Simulation summary

- La3Se4 [#220], substitutional barium on the lanthanum site, 1 of 12 replaced: r2SCAN+SOC density of states N(E) averaged over approximately EF ± 0.4 eV 0.682 states/eV per atom
- AlHg2CuSe4 [#31]: optB88-vdW calculated energy gap 0.00 eV